Relaxed structures from a DFT study of a C vacancy near the interface of SiO2 on 4H-SiC(11-20)

They can include metastable forms and reference structures, such as a clean host or a free molecule. Learned potentials proposed many of the starting structures, and made any amorphous part.

A periodic cell (C79H4O57Si106, charge +3, net moment 1 μB), relaxed in r2SCAN:
246
Lattice="10.6618 0 0 0 10.0772 0 0.455 0.5969 26.1351" pbc="T T T"
C 8.104 2.12 0.513
Si 2.809 0.175 0.599
C 2.827 2.088 0.576
Si 6.342 7.629 0.643
C 6.421 9.525 0.596
Si 8.121 0.225 0.696
Si 1.022 2.64 0.742
Si 6.332 2.733 0.743
Si 4.573 5.196 0.696
C 4.55 7.085 0.653
C 10.048 7.227 0.737
C 1.084 9.526 0.737
C 0.933 4.537 0.767
C 6.337 4.604 0.798
Si 9.919 5.355 0.763
Si 1.169 7.662 0.875
Si 5.453 0.16 2.14
Si 9.02 2.734 2.111
Si 0.117 0.177 2.214
C 5.463 2.047 2.247
Si 3.701 2.679 2.16
C 3.685 4.562 2.231
C 7.268 7.115 2.215
Si 3.721 7.718 2.231
Si 9.041 7.776 2.22
C 3.677 9.622 2.191
C 9.012 9.663 2.226
C 0.123 2.06 2.251
C 9.027 4.625 2.257
Si 1.911 5.167 2.266
Si 7.248 5.229 2.283
C 1.983 7.044 2.368
Si 2.793 0.182 3.716
Si 8.127 0.204 3.743
C 2.796 2.067 3.735
C 8.136 2.094 3.715
Si 6.38 7.736 3.749
C 6.357 9.621 3.722
Si 1.012 2.689 3.774
Si 6.356 2.691 3.757
C 1.016 4.568 3.81
C 6.35 4.579 3.804
Si 4.58 5.205 3.759
Si 9.907 5.217 3.788
C 4.61 7.106 3.773
C 9.913 7.12 3.78
Si 1.031 7.721 3.808
C 1.027 9.615 3.762
Si 0.126 0.182 5.285
Si 5.473 0.18 5.261
C 0.129 2.066 5.323
C 5.466 2.066 5.308
Si 3.696 2.694 5.264
Si 9.014 2.702 5.275
C 3.687 4.581 5.314
C 9.019 4.586 5.328
Si 1.91 5.205 5.321
Si 7.244 5.212 5.317
C 1.922 7.102 5.345
C 7.251 7.11 5.31
Si 3.692 7.718 5.286
Si 9.025 7.734 5.306
C 3.699 9.61 5.299
C 9.011 9.627 5.303
Si 2.74 0.219 6.718
Si 8.14 0.185 6.838
C 2.798 2.066 6.835
C 8.125 2.073 6.838
Si 6.353 2.695 6.831
Si 4.58 5.189 6.842
C 4.587 7.117 6.839
Si 6.375 7.722 6.839
C 6.336 9.613 6.83
Si 0.999 2.697 6.858
C 1.024 4.582 6.871
C 6.352 4.581 6.866
Si 9.904 5.214 6.854
C 9.916 7.112 6.856
Si 1.026 7.721 6.852
C 1.028 9.613 6.865
Si 5.56 0.205 8.376
C 5.452 2.06 8.395
C 10.784 2.071 8.408
Si 3.679 2.688 8.373
Si 9.006 2.7 8.383
C 3.69 4.573 8.393
C 9.021 4.584 8.395
Si 1.908 5.192 8.404
Si 7.249 5.21 8.394
C 1.916 7.121 8.404
C 7.252 7.107 8.384
Si 3.7 7.569 8.379
Si 9.031 7.73 8.389
C 9.014 9.622 8.384
Si 10.784 10.263 8.391
C 2.788 2.058 9.905
C 8.117 2.07 9.931
C 1.03 4.583 9.95
C 6.359 4.58 9.939
Si 4.586 5.188 9.937
Si 9.91 5.212 9.93
C 4.595 7.111 9.914
C 9.924 7.109 9.927
Si 6.382 7.719 9.921
C 1.017 9.618 9.925
C 6.331 9.612 9.925
Si 8.136 10.258 9.923
Si 0.993 2.699 9.953
Si 6.348 2.694 9.953
Si 1.028 7.723 9.952
Si 2.739 10.283 10.019
C 5.442 2.067 11.49
C 10.772 2.086 11.52
Si 3.674 2.691 11.452
Si 8.997 2.7 11.477
C 3.695 4.569 11.47
C 9.034 4.583 11.467
Si 1.924 5.213 11.495
Si 7.26 5.209 11.478
C 1.928 7.108 11.472
C 7.279 7.106 11.451
Si 3.697 7.705 11.454
Si 9.054 7.734 11.475
C 3.687 9.599 11.455
C 9.004 9.624 11.46
Si 5.45 10.258 11.477
Si 10.775 10.269 11.5
C 2.738 2.043 12.923
C 4.649 7.043 12.914
C 8.078 2.048 13.015
Si 6.333 2.698 13.035
C 6.375 4.57 13.032
Si 4.599 5.164 13.025
Si 9.949 5.238 12.993
C 9.953 7.121 13.017
Si 1.071 7.748 13.035
Si 6.391 7.733 12.976
C 0.998 9.627 13.02
C 6.309 9.627 12.998
Si 2.755 10.247 13.014
Si 8.09 10.23 13.01
Si 1.009 2.738 13.083
C 1.082 4.63 13.062
Si 3.867 7.673 14.431
Si 3.545 2.618 14.456
Si 8.975 2.739 14.471
C 9.041 4.615 14.495
Si 7.296 5.297 14.52
C 2.081 7.222 14.547
C 7.261 7.155 14.52
C 3.719 9.537 14.508
C 8.987 9.56 14.486
Si 10.695 10.226 14.541
C 5.357 2.03 14.618
C 10.722 2.043 14.603
C 3.727 4.504 14.606
Si 1.989 5.337 14.624
Si 9.022 7.702 14.557
Si 5.482 10.203 14.61
H 8.5 9.941 15.393
H 2.865 2.083 15.65
O 0.963 5.062 15.843
O 4.764 7.253 15.754
O 3.061 9.495 15.802
O 5.491 2.683 15.868
O 6.439 4.975 15.871
O 9.71 6.927 15.867
O 6.211 9.448 15.858
O 0.567 9.475 15.881
O 8.447 2.336 15.977
O 0.333 2.442 15.999
Si 4.975 4.305 16.026
Si 10.016 5.314 15.953
Si 6.307 7.799 16.018
Si 1.78 8.41 16.002
Si 9.678 2.795 16.979
O 9.594 4.418 17.237
O 4.335 4.595 17.446
O 6.958 7.446 17.448
O 1.667 7.592 17.362
O 9.682 2.036 18.357
Si 7.175 8.1 18.947
Si 4.545 4.259 19.023
Si 1.736 7.775 18.979
O 8.618 8.846 18.97
O 5.86 9.03 19.128
O 3.317 8.013 19.214
O 3.989 2.79 19.282
O 6.119 4.305 19.351
O 0.636 8.906 19.354
O 3.718 10.409 19.617
Si 9.308 2.084 19.936
O 3.745 5.308 19.918
O 1.397 6.453 19.852
Si 4.416 9.002 19.858
Si 9.839 9.184 20.009
O 7.755 2.426 20.147
Si 3.291 1.718 20.244
O 1.7 1.968 20.24
O 7.2 7.067 20.176
O 9.68 0.633 20.484
Si 6.875 3.675 20.645
O 10.16 3.185 20.745
Si 2.459 5.684 20.82
Si 0.989 2.954 21.306
O 7.745 4.836 21.337
O 1.747 4.374 21.418
O 9.724 8.361 21.386
O 4.617 8.62 21.412
Si 7.18 6.317 21.612
O 5.794 3.23 21.738
O 3.701 1.766 21.804
O 3.017 6.597 22.041
O 5.662 6.323 22.187
Si 4.419 7.342 22.383
Si 4.992 2.191 22.652
O 1.01 2.271 22.79
O 8.116 6.967 22.765
Si 8.99 8.323 22.814
O 5.894 0.905 22.974
O 7.999 9.553 23.143
Si 7.188 0.648 23.896
O 8.078 2.009 23.923
O 4.425 7.884 23.909
O 4.543 2.886 24.035
O 10.045 3.773 24.046
O 10.143 8.262 23.966
Si 0.858 3.12 24.147
O 2.219 4.016 24.343
O 7.586 4.552 24.427
Si 8.643 3.297 24.713
Si 3.643 3.669 25.095
Si 3.967 8.352 25.361
Si 10.298 8.966 25.392
O 6.479 10.471 25.373
O 4.314 5.097 25.523
Si 7.769 5.799 25.474
O 7.453 7.425 25.46
O 0.982 9.95 25.539
O 3.876 9.992 25.48
O 9.179 10.125 25.529
O 0.759 2.442 25.63
H 6.01 2.873 25.728
O 9.377 5.66 25.667
O 2.475 7.749 25.701
H 1.913 5.527 26.027

A periodic cell (C79H4O57Si106, charge +4), relaxed in r2SCAN:
246
Lattice="10.6618 0 0 0 10.0772 0 0.455 0.5969 26.1351" pbc="T T T"
C 8.1 2.123 0.511
Si 2.813 0.181 0.592
C 2.826 2.092 0.572
Si 6.346 7.62 0.637
C 6.411 9.531 0.578
Si 8.136 0.233 0.696
Si 1.02 2.641 0.734
Si 6.33 2.736 0.74
Si 4.571 5.197 0.688
C 4.55 7.09 0.65
C 10.046 7.228 0.737
C 1.081 9.535 0.727
C 0.931 4.54 0.763
C 6.335 4.607 0.792
Si 9.916 5.353 0.759
Si 1.167 7.654 0.873
Si 5.453 0.167 2.143
Si 9.018 2.733 2.117
Si 0.115 0.175 2.218
C 0.121 2.061 2.245
C 5.461 2.053 2.245
Si 3.697 2.682 2.157
C 3.683 4.566 2.228
C 7.267 7.119 2.212
Si 3.724 7.721 2.229
Si 9.041 7.774 2.224
C 3.676 9.625 2.186
C 9.009 9.665 2.229
C 9.025 4.626 2.255
Si 1.908 5.168 2.262
Si 7.244 5.228 2.279
C 1.984 7.049 2.367
Si 2.795 0.185 3.717
Si 8.124 0.206 3.749
C 2.795 2.07 3.733
C 8.134 2.095 3.715
C 6.355 9.623 3.72
Si 1.013 2.689 3.774
Si 6.355 2.694 3.758
C 1.015 4.57 3.808
C 6.348 4.582 3.802
Si 4.578 5.208 3.758
Si 9.907 5.217 3.788
C 4.609 7.108 3.772
C 9.913 7.12 3.779
Si 1.031 7.722 3.812
Si 6.378 7.737 3.751
C 1.028 9.615 3.76
Si 0.126 0.183 5.287
Si 5.471 0.182 5.263
C 0.129 2.067 5.321
C 5.465 2.067 5.307
Si 3.696 2.697 5.264
Si 9.014 2.703 5.277
C 3.686 4.582 5.313
C 9.017 4.587 5.327
Si 1.91 5.207 5.322
Si 7.243 5.214 5.317
C 1.921 7.103 5.345
C 7.251 7.112 5.308
Si 3.692 7.72 5.287
Si 9.024 7.734 5.308
C 3.698 9.611 5.298
C 9.011 9.627 5.302
Si 2.739 0.22 6.719
Si 8.139 0.186 6.84
C 2.797 2.067 6.834
C 8.124 2.073 6.837
Si 6.353 2.696 6.83
Si 4.58 5.191 6.842
C 4.587 7.119 6.839
Si 6.374 7.723 6.84
C 6.336 9.614 6.829
Si 0.999 2.699 6.858
C 1.023 4.582 6.87
C 6.352 4.582 6.865
Si 9.905 5.215 6.854
C 9.916 7.112 6.855
Si 1.025 7.722 6.853
C 1.028 9.614 6.864
Si 5.559 0.205 8.377
C 5.451 2.061 8.395
C 10.783 2.072 8.407
Si 3.679 2.69 8.373
Si 9.006 2.702 8.383
C 3.689 4.575 8.393
C 9.02 4.585 8.396
Si 1.908 5.194 8.404
Si 7.249 5.212 8.393
C 1.916 7.122 8.405
C 7.251 7.108 8.384
Si 3.699 7.568 8.38
Si 9.03 7.731 8.39
C 9.014 9.623 8.384
Si 10.783 10.263 8.392
C 2.787 2.059 9.904
C 8.115 2.07 9.931
C 1.029 4.584 9.95
C 6.357 4.581 9.939
Si 4.585 5.19 9.937
Si 9.911 5.215 9.93
C 4.594 7.112 9.916
C 9.923 7.11 9.928
Si 6.382 7.72 9.922
C 1.016 9.619 9.926
C 6.33 9.613 9.926
Si 8.135 10.258 9.924
Si 0.993 2.701 9.951
Si 6.348 2.697 9.95
Si 1.027 7.725 9.953
Si 2.738 10.284 10.02
Si 3.672 2.693 11.449
C 5.439 2.067 11.49
C 10.77 2.087 11.52
Si 8.996 2.703 11.475
C 3.694 4.571 11.471
C 9.034 4.584 11.468
Si 1.924 5.215 11.494
Si 7.261 5.21 11.476
C 1.928 7.109 11.474
C 7.279 7.106 11.453
Si 3.696 7.707 11.456
Si 9.054 7.734 11.476
C 3.687 9.6 11.458
C 9.004 9.625 11.46
Si 5.45 10.256 11.477
Si 10.774 10.271 11.5
C 2.737 2.044 12.924
C 4.65 7.047 12.918
C 8.076 2.047 13.018
Si 6.333 2.699 13.025
C 6.374 4.568 13.034
Si 4.6 5.165 13.025
Si 9.949 5.24 12.995
C 9.954 7.124 13.019
Si 1.071 7.75 13.036
Si 6.394 7.732 12.979
C 0.997 9.629 13.021
C 6.31 9.627 12.999
Si 2.755 10.248 13.012
Si 8.092 10.23 13.012
Si 1.007 2.742 13.079
C 1.083 4.631 13.063
Si 3.875 7.667 14.44
Si 3.538 2.623 14.455
Si 8.973 2.744 14.474
C 9.043 4.618 14.497
Si 7.3 5.297 14.522
C 7.262 7.155 14.524
C 3.715 9.546 14.518
C 8.987 9.563 14.489
Si 10.698 10.226 14.543
C 5.352 2.024 14.633
C 10.723 2.045 14.605
C 3.728 4.504 14.608
Si 1.991 5.338 14.625
C 2.085 7.229 14.55
Si 9.026 7.703 14.561
Si 5.497 10.196 14.614
H 8.502 9.945 15.397
H 2.866 2.083 15.654
O 0.967 5.067 15.844
O 4.767 7.253 15.762
O 3.065 9.502 15.8
O 5.506 2.682 15.863
O 6.44 4.97 15.871
O 9.715 6.93 15.869
O 6.216 9.444 15.864
O 0.572 9.483 15.885
O 8.45 2.338 15.979
O 0.333 2.443 15.994
Si 4.974 4.307 16.032
Si 10.018 5.317 15.958
Si 6.314 7.795 16.029
Si 1.779 8.415 16.011
Si 9.678 2.796 16.984
O 9.598 4.418 17.24
O 4.332 4.588 17.449
O 1.673 7.594 17.365
O 6.965 7.438 17.454
O 9.687 2.031 18.356
Si 4.545 4.25 19.028
Si 1.74 7.771 18.987
Si 7.178 8.098 18.954
O 8.622 8.843 18.97
O 5.861 9.027 19.125
O 3.324 7.998 19.217
O 4.003 2.773 19.276
O 6.12 4.305 19.35
O 0.64 8.902 19.358
O 3.706 10.397 19.62
Si 9.309 2.079 19.936
O 3.74 5.29 19.925
O 1.397 6.447 19.853
Si 4.418 8.995 19.857
Si 9.842 9.181 20.009
O 7.755 2.42 20.142
Si 3.289 1.711 20.238
O 1.7 1.975 20.231
O 7.202 7.068 20.185
O 9.683 0.629 20.486
Si 6.878 3.671 20.641
O 10.157 3.182 20.746
Si 2.456 5.678 20.824
Si 0.987 2.953 21.302
O 7.747 4.829 21.338
O 1.739 4.374 21.431
O 9.721 8.358 21.387
O 4.626 8.614 21.412
Si 7.181 6.309 21.614
O 5.799 3.222 21.737
O 3.696 1.764 21.801
O 3.018 6.594 22.043
O 5.664 6.314 22.194
Si 4.421 7.336 22.379
Si 4.986 2.19 22.645
O 1.008 2.264 22.786
O 8.117 6.955 22.773
Si 8.989 8.312 22.811
O 5.883 0.899 22.976
O 7.994 9.54 23.157
Si 7.183 0.645 23.88
O 8.076 2.001 23.927
O 4.429 7.882 23.907
O 4.543 2.883 24.034
O 10.043 3.772 24.042
O 10.143 8.258 23.966
Si 0.857 3.117 24.138
O 2.214 4.017 24.342
O 7.582 4.547 24.422
Si 8.642 3.297 24.703
Si 3.641 3.672 25.085
Si 3.966 8.353 25.353
Si 10.296 8.957 25.389
O 6.48 10.497 25.383
O 4.313 5.1 25.518
Si 7.769 5.798 25.462
O 7.455 7.426 25.455
O 0.983 9.948 25.544
O 3.88 9.994 25.476
O 9.189 10.129 25.535
O 0.756 2.441 25.625
H 6.013 2.869 25.722
O 9.375 5.662 25.662
O 2.473 7.753 25.699
H 1.91 5.528 26.022

A periodic cell (C79H4O57Si106, charge -2, net moment 2 μB), relaxed in r2SCAN:
246
Lattice="10.6618 0 0 0 10.0772 0 0.455 0.5969 26.1351" pbc="T T T"
C 8.112 2.125 0.519
Si 2.816 0.164 0.623
C 2.83 2.09 0.583
C 6.429 9.53 0.614
Si 8.13 0.219 0.718
Si 4.577 5.2 0.73
C 4.56 7.09 0.658
C 10.058 7.232 0.739
Si 6.353 7.634 0.67
Si 1.027 2.645 0.782
Si 6.336 2.735 0.777
C 0.941 4.541 0.78
C 6.343 4.606 0.817
Si 9.928 5.362 0.795
C 1.097 9.525 0.756
Si 1.184 7.68 0.898
Si 0.141 0.18 2.238
Si 5.457 0.159 2.166
Si 3.704 2.68 2.197
Si 9.03 2.739 2.15
C 3.692 4.564 2.24
C 7.279 7.117 2.218
Si 9.056 7.781 2.244
C 3.684 9.63 2.181
C 9.029 9.669 2.222
C 5.469 2.049 2.254
C 0.128 2.065 2.264
C 9.034 4.631 2.269
Si 1.919 5.174 2.302
Si 7.255 5.234 2.319
Si 3.728 7.728 2.264
C 1.991 7.044 2.374
C 2.802 2.072 3.735
C 8.141 2.098 3.717
C 6.375 9.628 3.708
Si 2.817 0.178 3.762
Si 8.144 0.203 3.767
Si 1.024 2.69 3.809
Si 6.356 2.691 3.794
C 1.023 4.573 3.821
C 6.355 4.582 3.813
Si 4.584 5.217 3.799
Si 9.917 5.224 3.819
C 4.619 7.112 3.777
C 9.924 7.125 3.784
Si 1.048 7.732 3.841
Si 6.385 7.745 3.775
C 1.043 9.619 3.764
Si 0.171 0.173 5.338
Si 5.473 0.17 5.284
C 0.136 2.065 5.324
C 5.47 2.069 5.311
Si 3.687 2.696 5.308
Si 9.027 2.699 5.302
C 3.695 4.592 5.321
C 9.022 4.588 5.332
Si 7.243 5.223 5.347
C 7.257 7.115 5.309
Si 9.028 7.749 5.328
Si 3.708 7.752 5.339
C 3.709 9.625 5.261
C 9.038 9.637 5.295
Si 1.921 5.216 5.356
C 1.928 7.111 5.356
Si 8.127 0.175 6.841
C 2.801 2.088 6.822
C 8.131 2.072 6.832
C 6.376 9.624 6.801
Si 1.036 2.685 6.866
Si 6.349 2.695 6.866
C 1.023 4.577 6.874
C 6.35 4.591 6.865
Si 4.571 5.246 6.879
Si 9.918 5.22 6.871
C 4.572 7.137 6.872
C 9.915 7.115 6.855
Si 1.043 7.748 6.893
Si 6.341 7.75 6.853
C 1.06 9.626 6.868
Si 2.963 10.232 6.954
Si 5.287 10.229 8.289
C 5.466 2.084 8.384
C 10.79 2.06 8.403
Si 3.683 2.682 8.373
Si 9.017 2.686 8.384
C 3.685 4.579 8.398
C 9.018 4.577 8.393
Si 1.917 5.218 8.412
Si 7.24 5.214 8.4
C 1.894 7.091 8.415
C 7.241 7.108 8.383
Si 9.015 7.733 8.391
C 9.011 9.619 8.378
Si 10.804 10.239 8.395
Si 3.642 7.925 8.465
Si 2.84 10.086 9.817
C 2.793 2.012 9.889
C 8.116 2.059 9.921
Si 1.032 2.66 9.945
Si 6.337 2.677 9.921
C 1.026 4.558 9.948
C 6.354 4.57 9.937
Si 4.575 5.21 9.926
Si 9.915 5.2 9.923
C 4.584 7.082 9.928
C 9.903 7.092 9.93
Si 1.014 7.727 9.931
Si 6.335 7.739 9.909
C 6.308 9.62 9.895
Si 8.086 10.239 9.901
C 0.978 9.606 9.951
Si 3.653 2.646 11.412
C 7.265 7.1 11.448
Si 3.7 7.707 11.435
Si 5.421 10.234 11.437
C 5.437 2.053 11.478
C 10.765 2.068 11.515
Si 8.997 2.679 11.454
C 3.686 4.54 11.464
C 9.024 4.568 11.46
Si 1.925 5.197 11.473
Si 7.245 5.204 11.458
C 1.919 7.092 11.468
Si 9.03 7.732 11.456
C 3.671 9.585 11.497
C 8.983 9.616 11.456
Si 10.769 10.245 11.467
C 2.724 2.02 12.917
C 4.636 7.018 12.922
Si 6.367 7.73 12.949
C 8.072 2.035 12.997
Si 6.317 2.674 13.026
C 6.368 4.558 13.024
Si 4.585 5.144 12.997
Si 9.939 5.221 12.966
C 9.94 7.103 13.009
Si 1.062 7.734 13.007
C 0.983 9.607 13.019
C 6.291 9.62 12.993
Si 2.753 10.217 12.989
Si 8.067 10.213 12.981
Si 1.01 2.711 13.055
C 1.069 4.61 13.057
Si 3.553 2.578 14.431
Si 8.96 2.718 14.437
Si 3.845 7.67 14.407
C 9.024 4.599 14.484
Si 7.271 5.289 14.494
C 7.25 7.15 14.507
C 2.06 7.194 14.544
Si 9.008 7.694 14.524
C 3.701 9.512 14.503
C 8.974 9.548 14.473
Si 10.685 10.203 14.509
C 5.343 2.027 14.565
C 10.705 2.024 14.588
C 3.71 4.483 14.596
Si 1.977 5.313 14.597
Si 5.432 10.208 14.574
H 8.479 9.925 15.375
H 2.866 2.069 15.636
O 0.949 5.046 15.838
O 4.745 7.252 15.757
O 3.054 9.454 15.849
O 6.184 9.458 15.846
O 5.466 2.684 15.884
O 6.423 5 15.869
Si 10.002 5.306 15.91
O 9.685 6.915 15.864
O 0.548 9.46 15.876
O 8.435 2.333 15.971
O 0.326 2.417 16.006
Si 4.976 4.272 15.978
Si 6.282 7.811 15.966
Si 1.768 8.396 15.959
Si 9.67 2.801 16.937
O 9.59 4.42 17.227
O 4.353 4.604 17.43
O 6.93 7.483 17.436
O 1.635 7.596 17.358
O 9.664 2.067 18.349
Si 1.726 7.791 18.946
Si 7.163 8.121 18.911
Si 4.556 4.277 18.982
O 8.608 8.873 18.982
O 3.307 8.033 19.219
O 5.861 9.063 19.158
O 4.007 2.811 19.303
O 6.122 4.322 19.364
O 0.635 8.923 19.367
O 3.708 10.429 19.63
O 1.4 6.476 19.848
Si 9.313 2.115 19.916
O 3.751 5.319 19.899
Si 4.407 9.02 19.856
Si 9.836 9.21 20.007
O 7.195 7.085 20.149
O 7.762 2.451 20.176
Si 3.306 1.743 20.257
O 1.714 1.99 20.26
O 9.688 0.663 20.474
O 10.171 3.207 20.739
Si 6.873 3.7 20.657
Si 2.471 5.705 20.798
Si 0.993 2.978 21.319
O 7.745 4.87 21.333
O 1.752 4.4 21.403
O 9.733 8.401 21.393
O 4.596 8.644 21.416
Si 7.18 6.355 21.593
O 3.726 1.778 21.813
O 5.799 3.26 21.756
O 3.023 6.61 22.027
O 5.66 6.357 22.166
Si 4.414 7.368 22.396
Si 5.007 2.215 22.681
O 8.115 7.01 22.735
O 1.018 2.303 22.797
Si 8.996 8.36 22.827
O 5.922 0.937 22.981
O 8.002 9.592 23.119
Si 7.212 0.675 23.929
O 8.092 2.042 23.922
O 4.415 7.896 23.913
O 4.54 2.91 24.043
O 10.051 3.782 24.045
O 10.141 8.288 23.97
Si 0.868 3.143 24.176
O 2.238 4.028 24.332
O 7.607 4.575 24.433
Si 8.655 3.315 24.761
Si 3.646 3.675 25.139
Si 3.972 8.36 25.392
Si 10.31 8.988 25.418
O 6.488 10.476 25.374
O 4.329 5.106 25.53
Si 7.776 5.802 25.518
O 7.457 7.426 25.462
O 0.971 9.968 25.526
O 3.876 10 25.466
O 9.152 10.123 25.516
O 0.769 2.464 25.64
H 6.029 2.899 25.738
O 9.388 5.658 25.683
O 2.48 7.754 25.703
H 1.924 5.538 26.048

A periodic cell (C79H4O57Si106, charge -1, net moment 1 μB), relaxed in r2SCAN:
246
Lattice="10.6618 0 0 0 10.0772 0 0.455 0.5969 26.1351" pbc="T T T"
C 8.123 2.134 0.517
Si 2.828 0.175 0.62
C 2.842 2.1 0.581
C 6.441 9.54 0.607
Si 8.143 0.23 0.711
Si 4.588 5.21 0.723
C 4.571 7.099 0.66
C 10.07 7.241 0.739
Si 6.364 7.644 0.663
Si 1.039 2.655 0.774
Si 6.349 2.745 0.766
C 0.952 4.551 0.779
C 6.354 4.617 0.812
Si 9.939 5.372 0.788
C 1.11 9.533 0.756
Si 1.195 7.689 0.895
Si 9.04 2.749 2.14
Si 0.153 0.191 2.232
Si 5.474 0.17 2.153
C 5.481 2.059 2.248
Si 3.716 2.691 2.186
C 3.703 4.576 2.24
C 7.29 7.126 2.217
Si 9.067 7.79 2.238
C 3.699 9.64 2.185
C 9.043 9.678 2.221
C 0.139 2.075 2.262
C 9.045 4.64 2.267
Si 1.929 5.184 2.296
Si 7.266 5.244 2.31
Si 3.74 7.738 2.26
C 2.002 7.054 2.376
C 2.812 2.084 3.731
C 8.152 2.107 3.714
C 6.394 9.636 3.7
Si 2.828 0.19 3.753
Si 8.166 0.214 3.76
Si 1.031 2.7 3.801
Si 6.367 2.702 3.781
C 1.032 4.583 3.82
C 6.364 4.592 3.809
Si 4.594 5.231 3.79
Si 9.925 5.233 3.813
C 4.63 7.128 3.784
C 9.934 7.135 3.785
Si 1.057 7.741 3.836
Si 6.4 7.753 3.768
C 1.058 9.63 3.766
Si 0.201 0.184 5.337
Si 5.492 0.18 5.254
C 0.144 2.074 5.324
C 5.475 2.078 5.3
Si 3.699 2.724 5.286
Si 9.032 2.708 5.295
C 3.703 4.612 5.318
C 9.03 4.597 5.332
Si 1.925 5.227 5.35
Si 7.251 5.226 5.341
C 7.268 7.119 5.31
Si 3.714 7.76 5.337
Si 9.043 7.754 5.326
C 3.72 9.64 5.272
C 9.066 9.644 5.3
C 1.937 7.122 5.358
Si 8.144 0.183 6.829
C 2.8 2.138 6.805
C 8.13 2.078 6.827
Si 6.354 7.747 6.846
C 6.395 9.623 6.769
Si 2.993 0.266 6.915
Si 1.026 2.707 6.861
Si 6.346 2.698 6.852
C 1.025 4.594 6.876
C 6.349 4.595 6.863
Si 4.572 5.247 6.879
Si 9.919 5.229 6.87
C 9.93 7.127 6.861
C 4.57 7.152 6.888
Si 1.063 7.752 6.896
C 1.122 9.638 6.895
Si 5.304 10.218 8.196
C 5.448 2.066 8.371
C 10.787 2.064 8.398
Si 3.677 2.692 8.372
Si 9.011 2.689 8.38
C 3.685 4.581 8.404
C 9.016 4.579 8.39
Si 1.918 5.217 8.418
Si 7.238 5.211 8.4
C 1.915 7.105 8.427
C 7.241 7.107 8.383
Si 9.016 7.733 8.391
C 9.009 9.62 8.371
Si 10.801 10.245 8.399
Si 3.69 7.836 8.525
C 2.784 1.998 9.882
C 8.104 2.054 9.913
Si 1.017 2.659 9.946
Si 6.325 2.664 9.92
C 1.021 4.557 9.948
C 6.35 4.556 9.933
Si 4.574 5.183 9.944
Si 9.905 5.194 9.926
C 9.896 7.086 9.93
Si 1.002 7.716 9.944
Si 6.334 7.727 9.912
C 6.252 9.614 9.856
Si 2.751 10.088 9.864
Si 8.062 10.239 9.885
C 4.592 7.05 9.964
C 0.938 9.597 9.965
Si 3.642 2.636 11.42
C 7.254 7.093 11.446
C 8.946 9.608 11.447
Si 5.398 10.229 11.428
C 5.424 2.045 11.473
C 10.749 2.063 11.511
Si 8.98 2.673 11.456
C 3.674 4.525 11.47
C 9.013 4.562 11.459
Si 1.913 5.188 11.483
Si 7.234 5.193 11.461
C 1.907 7.084 11.475
Si 3.687 7.691 11.458
Si 9.018 7.723 11.46
C 3.646 9.574 11.484
Si 10.732 10.242 11.48
C 2.707 2.01 12.915
C 4.622 7.007 12.933
C 8.058 2.029 12.994
Si 6.303 2.667 13.028
C 6.354 4.551 13.022
Si 4.571 5.132 13.009
Si 9.925 5.213 12.971
C 9.925 7.097 13.009
Si 1.045 7.725 13.017
Si 6.352 7.721 12.955
C 0.958 9.6 13.019
C 6.265 9.611 12.98
Si 2.728 10.211 12.992
Si 8.041 10.207 12.982
Si 0.993 2.704 13.06
C 1.056 4.602 13.059
Si 3.538 2.57 14.435
Si 8.945 2.711 14.442
Si 3.829 7.661 14.42
C 9.009 4.593 14.484
Si 7.258 5.282 14.498
C 7.233 7.143 14.508
C 2.044 7.187 14.548
Si 8.991 7.686 14.529
C 3.681 9.504 14.498
C 8.952 9.542 14.469
Si 10.663 10.197 14.517
C 5.327 2.02 14.562
C 10.69 2.017 14.589
C 3.695 4.474 14.6
Si 1.963 5.305 14.606
Si 5.411 10.202 14.571
H 8.455 9.918 15.37
H 2.847 2.054 15.633
O 0.932 5.038 15.84
O 4.731 7.249 15.764
O 3.03 9.454 15.835
O 6.17 9.452 15.834
O 5.449 2.672 15.88
O 6.409 4.989 15.867
Si 9.986 5.298 15.917
O 9.671 6.908 15.861
O 0.525 9.448 15.877
O 8.422 2.323 15.971
O 0.31 2.413 16.001
Si 4.962 4.262 15.988
Si 6.27 7.806 15.974
Si 1.749 8.389 15.968
Si 9.656 2.791 16.943
O 9.57 4.41 17.227
O 4.34 4.596 17.434
O 6.928 7.483 17.435
O 1.627 7.59 17.362
O 9.661 2.056 18.35
Si 7.163 8.123 18.915
Si 4.552 4.278 18.992
Si 1.725 7.793 18.954
O 8.61 8.871 18.976
O 3.308 8.034 19.212
O 5.859 9.063 19.151
O 4.013 2.809 19.31
O 6.12 4.332 19.361
O 0.636 8.929 19.363
O 3.705 10.428 19.631
Si 9.309 2.111 19.92
O 3.745 5.321 19.902
O 1.397 6.482 19.858
Si 4.407 9.02 19.854
Si 9.835 9.21 20.006
O 7.759 2.455 20.169
O 7.196 7.089 20.154
Si 3.306 1.742 20.261
O 1.715 1.992 20.26
O 9.679 0.66 20.479
O 10.169 3.204 20.739
Si 6.874 3.706 20.652
Si 2.468 5.707 20.806
Si 0.992 2.979 21.317
O 7.748 4.871 21.333
O 1.747 4.402 21.408
O 9.736 8.395 21.389
O 4.599 8.642 21.413
Si 7.184 6.357 21.597
O 3.726 1.777 21.818
O 5.798 3.265 21.751
O 3.026 6.61 22.035
O 5.666 6.357 22.172
Si 4.419 7.368 22.395
Si 5.011 2.217 22.675
O 8.119 7.01 22.741
O 1.021 2.303 22.797
Si 9.004 8.36 22.824
O 5.929 0.941 22.977
O 8.014 9.595 23.12
Si 7.22 0.68 23.919
O 8.103 2.046 23.919
O 4.426 7.903 23.913
O 4.552 2.912 24.043
O 10.063 3.793 24.047
O 10.152 8.291 23.968
Si 0.877 3.147 24.17
O 2.246 4.033 24.333
O 7.615 4.581 24.432
Si 8.665 3.322 24.75
Si 3.657 3.683 25.13
Si 3.983 8.368 25.387
Si 10.324 8.995 25.411
O 6.5 10.485 25.371
O 4.337 5.114 25.53
Si 7.787 5.812 25.508
O 7.468 7.436 25.461
O 0.988 9.973 25.528
O 3.891 10.008 25.472
O 9.17 10.132 25.517
O 0.778 2.47 25.639
H 6.04 2.905 25.732
O 9.398 5.67 25.681
O 2.494 7.76 25.707
H 1.935 5.547 26.046
